{"formula": "BiInNi2ZrTh", "sg": "Fdd2", "xc": "DFT-r2SCAN", "formation energy per atom [eV per atom]": -0.54}
{"formula": "Na4ScAs", "sg": "P4/nmm", "xc": "DFT-r2SCAN", "formation energy per atom [eV per atom]": -0.51}
{"formula": "tantalum disilicide", "sg": "Cccm", "xc": "DFT-r2SCAN", "formation energy per atom [eV per atom]": -0.38, "measured": "TaSi2 (hexagonal, P6222): formation enthalpy -119.3 kJ/mol, or -0.4122 eV/atom"}
{"formula": "Ga5PtCo3", "sg": "R3m", "xc": "DFT-r2SCAN", "formation energy per atom [eV per atom]": -0.29}
{"formula": "CrGeRuO6", "sg": "P42nm", "xc": "r2SCAN+U", "formation energy per atom [eV per atom]": -1.76}
{"formula": "Fe3CrSi4", "sg": "P21", "xc": "DFT-r2SCAN", "formation energy per atom [eV per atom]": -0.24}
{"formula": "Al3AsP2", "sg": "I-4m2", "xc": "DFT-HSE06", "formation energy per atom [eV per atom]": -0.69}
{"formula": "cesium hexafluorohafnate", "sg": "P-3m1", "xc": "r2SCAN0", "formation energy per atom [eV per atom]": -3.80}
{"formula": "Cr3Al2Ca3O12", "sg": "Ia-3d", "xc": "r2SCANh", "formation energy per atom [eV per atom]": -2.82}
{"formula": "Ge10Se3", "sg": "Im-3", "xc": "r2SCAN+rVV10", "formation energy per atom [eV per atom]": -0.08}
{"formula": "CoNi4Pd4", "sg": "I4/mmm", "xc": "DFT-r2SCAN", "formation energy per atom [eV per atom]": 0.04}
{"formula": "MgHg2ZnSe4", "sg": "I-42m", "xc": "DFT-r2SCAN", "formation energy per atom [eV per atom]": -0.69}